Computed values

We ran r²SCAN on r²SCAN+rVV10 geometries on a Pca2_1 ZrO<sub>2</sub> (001) slab in vacuum (6 cation layers) (polar axis c, 1×2 cell, with 2 × (OH⁻ added on the positive face and H⁺ added on the negative face), doped with 1 La for Zr and 1 interstitial H per 53 Å² cell, dopants in the middle layers) (remark: not checked against measurements; includes a rearrangement of a face) and found that its solution energy (taking up hexagonal La2O3 and H2O and giving off monoclinic ZrO2) is -0.104 eV per La.

We ran one-shot HSE06 on r²SCAN+rVV10 orbitals and geometries on a free-standing (10-10) film of 6 cation layers cut from wurtzite (P63mc) AlN (3×2 cell, bare, doped with 1 La for Al per 92 Å² cell, dopants in the middle layers) (remark: not checked against measurements) and found that its solution energy (taking up rock-salt LaN and giving off wurtzite AlN) is 2.955 eV per La.

When a Pca2_1 HfO<sub>2</sub> (111) slab in vacuum (6 cation layers) (polar axis c, with 1 × (OH⁻ added on the positive face and H⁺ added on the negative face), doped with 1 La for Hf and 1 interstitial H per 45 Å² cell, dopants in the outermost cation layer at the polarization's positive face) is calculated with r²SCAN on r²SCAN+rVV10 geometries (remark: not checked against measurements; includes a lasting rearrangement of the host), the solution energy (taking up hexagonal La2O3 and H2O and giving off monoclinic HfO2) is -2.199 eV per La.